First-principles data

Task: estimate the PBE+D3(BJ) result for Mo3ReS8 (P-6m2) (+3% biaxial strain in the (0001) plane).
Answer: magnetic moment per atom 0.04 μ_B/atom

Task: estimate the PBE result for cubic Fe2Mo4C (#227).
Answer: magnetic moment per atom 0.42 μ_B/atom

Q: What does PBEsol give for rhombohedral AuCuO2 (#166) (pressurized to 6 GPa) (remark: doubtful: the run may have ended in a false, metastable or unconverged electronic or spin state)?
A: The magnetic moment per atom is 0.00 μ_B/atom.

Task: estimate the LDA result for hexagonal MnMoP2Br2 (#187) (with the lattice vectors of MoReP2Br2).
Answer: magnetic moment per atom 0.03 μ_B/atom

Task: estimate the LDA result for orthorhombic Ni2PtFe (#25).
Answer: magnetic moment per atom 1.16 μ_B/atom

Q: What does revPBE give for hexagonal ReTiSe4 (#187)?
A: The magnetic moment per atom is 0.00 μ_B/atom.

Task: estimate the PBEsol result for tetragonal CuPr2O4 (#139).
Answer: magnetic moment per atom 0.50 μ_B/atom

Q: What does PBE give for tetragonal Ru2PbCaO6 (#123)?
A: The magnetic moment per atom is 0.37 μ_B/atom.